Simulation summary

At the ωB97M-V/C-PCM//B3LYP-D4 level, the Si–O cleavage reaction Si(CH3)2(OH)–OSi(OH)3 + HF2⁻ + NH4⁺ in water (cluster model of low-κ OSG) (associative route in 1 M pre-associated etchant with 3 extra explicit solvent waters) (remark: this method missed its lab check) shows a Gibbs energy of the reactant complex relative to the separated reactants (25 °C) of 4.5 kJ/mol, a Gibbs energy of the first transition state relative to the separated reactants (Si-F forms, 25 °C) of 65.3 kJ/mol, a Gibbs energy of the intermediate relative to the separated reactants (adduct, 25 °C) of 55.1 kJ/mol, a Gibbs energy of the second transition state relative to the separated reactants (Si-O breaks and H transfer, 25 °C) of 71.0 kJ/mol and a Gibbs energy of the product complex relative to the separated reactants (25 °C) of 15.0 kJ/mol.
At the PBE0-D3(BJ)/SMD//B3LYP-D4 level, Zr-O bond breaking by H2O2(aq), without O-O scission, in ZrO2 modeled as a Zr(OH)2F-OZr(OH)3 cluster (plus 3 explicit H2O, etchant conc. 1 M, route beginning with attachment of the incoming group to the metal) (remark: this method missed its lab check; includes the metal's uptake of water; the metal may hold too few waters; forms with a further bridge, which can be much lower, were left out) shows a Gibbs energy of the reactant complex relative to the separated reactants (25 °C) of -54.8 kJ/mol, a Gibbs energy of the first transition state relative to the separated reactants (Zr-O forms, 25 °C) of -35.6 kJ/mol, a Gibbs energy of the first intermediate relative to the separated reactants (with the bond whole and a new group other than water on the metal, 25 °C) of -58.2 kJ/mol, a Gibbs energy of the second transition state relative to the separated reactants (H transfer, 25 °C) of -45.8 kJ/mol, a Gibbs energy of the second intermediate relative to the separated reactants (with the bond whole and a new group other than water on the metal, 25 °C) of -66.2 kJ/mol and a Gibbs energy of the third intermediate relative to the separated reactants (with the bond whole and a new group other than water on the metal, 25 °C) of -71.9 kJ/mol.
At the ωB97M-V/C-PCM//B3LYP-D4 level, Si-Ge bond oxidation of the SiGe model cluster SiH(GeH3)2-GeH3 by aqueous peroxyacetic acid/HF (microsolvated by 3 additional waters, 1 M etchant with its components preassociated, oxidation in a single step) (remark: this method missed its lab check) shows a Gibbs energy of the reactant complex relative to the separated reactants (25 °C) of 33.2 kJ/mol, a Gibbs energy of the transition state relative to the separated reactants (Si-O forms, Ge-O forms, Si-Ge breaks, O-O breaks and 2 H transfers, 25 °C) of 129.9 kJ/mol and a Gibbs energy of the product complex relative to the separated reactants (25 °C) of -387.4 kJ/mol.
At the ωB97M-V/C-PCM//B3LYP-D4 level, the aqueous cleavage of the In-As bond of In(OH)2(H2O)-AsH2 (a cluster model of InAs) by acid hydrolysis with H3O⁺ (4 further explicit waters, etchant at 1 mol/L, hydrolysis) (remark: this method missed its lab check; includes the metal's uptake of water; the metal may hold too few waters) shows a Gibbs energy of the reactant complex relative to the separated reactants (25 °C) of -65.1 kJ/mol, a Gibbs energy of the first transition state relative to the separated reactants (3 H transfers, 25 °C) of 48.0 kJ/mol, a Gibbs energy of the intermediate relative to the separated reactants (with the bond whole and no new group other than water on the metal, 25 °C) of -9.5 kJ/mol, a Gibbs energy of the second transition state relative to the separated reactants (In-As breaks, 25 °C) of 5.5 kJ/mol and a Gibbs energy of the product complex relative to the separated reactants (25 °C) of -14.8 kJ/mol.